the cleavage of the Si–N bond of the silicon nitride cluster model Si(NH₂)₂(OH)-NHSiH₃ by HCl in aqueous solution (3 extra explicit H2O, [preassociated etchant] = 1 M, associative alternative to the lowest-energy path found) was studied in PBE0-D3(BJ)/SMD//B3LYP-D4 (remark: this method missed its lab check; ωB97M-V's Si-N barriers are far below those from measured etch rates), where its free energy of activation ΔG_act (25 °C, max. rise from reactants or any prior minimum) equals 103.5 kJ/mol.

Within ωB97M-V/SMD//B3LYP-D4, the cleavage of the Si–N bond of the silicon nitride cluster model Si(OH)F₂-NHSiH₃ by HF in aqueous solution (associative attack at 1 molar etchant, with 3 more water molecules included explicitly) (remark: this method missed its lab check; ωB97M-V's Si-N barriers are far below those from measured etch rates) is found to have a free energy of activation ΔG_act (25 °C, max. rise from reactants or any prior minimum) of 34.8 kJ/mol, a base-10 logarithm of the per-bond Eyring rate in s⁻¹ at 25 °C and an etchant concentration of 1 mol L⁻¹ of 6.7 and a base-10 logarithm of the second-order rate constant per bond in L/(mol·s) from the Eyring equation at 25 °C and infinite dilution of 6.7.